Calculated properties

1. GaIn2Ba(010) in Amm2, 5.0 Å film: HSEsol density of states within about 0.2 eV of the Fermi energy 0.486 states/eV per atom
2. LiK5Sb2 in R-3m, Zn-on-Li substitution (ZnLi), 1 in 4: SevenNet-0 (machine-learned potential) energy of substitution 0.00 eV
3. AgCa5(110) in P4/mmm, 8.0 Å film: r2SCAN density of states within about 0.2 eV of the Fermi energy 1.056 states/eV per atom
4. KCr5S8 in C2/m: PBEsol+DMFT (remark: not the ground state) max. long-lived d moment (PM state) 3.066 μ_B, maximum equal-time d-shell moment 3.285 μ_B